First-principles data

At the DFT (r2SCAN) level, Rb2OsO5 (Pnma, #62) shows a volume per atom of 18.3 Å³ per atom.

According to DFT (r2SCAN), CaO2 (C2/c, #15) has a volume per atom of 12.3 Å³ per atom.